According to r²SCAN+rVV10, a top Hf atom (originally bonded to 4 O and 3 Cl) carrying 2 acnac (the surface has 2 Cl fewer; acnac = 4-iminopent-2-en-2-olate) on Cl-covered monoclinic HfO2(-111), 9.2 Cl atoms/nm² (1.31 nm² cell) (remark: includes the strain of a crowded layer) has a net Bader charge on the Hf atom of 2.64 e, an overall QTAIM (Bader) charge of the ligands of -1.15 e, a Δz of the Hf atom (positive outward) of 2.68 Å, a smallest bond length linking the hafnium atom to the surface of 2.03 Å and a number of surface atoms still bonded to the Hf atom of 2.